Calculations on orthorhombic Al$_3$P$_2$As (space group Imm2) (-0.75% [001] uniaxial strain) with revPBE yield a theoretical band gap of 1.5 eV.